When B1 CsCl (pressure: 3 GPa) is calculated with HSE06@PBE, the calculated band gap is 6.30 eV. When CsCl (Pm-3m) at ambient pressure is measured, the band gap is 8.2 eV.
We ran PET-OMat-S+D3(BJ) (machine-learned potential) on tetragonal ordered GaP<sub>0.8</sub>As<sub>0.2</sub> [I-4] and found that its shear modulus (Hill average) is 48.38 GPa, its Young's modulus (Hill average) is 120.3 GPa, its elastic constant C11 is 132.6 GPa, its elastic constant C12 is 44.98 GPa, its elastic constant C13 is 55.95 GPa and its elastic constant C33 is 122.5 GPa.